gaseous TiCl3(hfac), name: trichloro(hexafluoroacetylacetonato)titanium
functional: ωB97X-D3(BJ)
Hirshfeld atomic charge of Ti: 0.46 e
minimum Hirshfeld atomic charge q(Cl): -0.14 e
maximum Hirshfeld atomic charge q_max(Cl): -0.12 e
Hirshfeld group charge of the hexafluoroacetylacetonato ligand: -0.07 e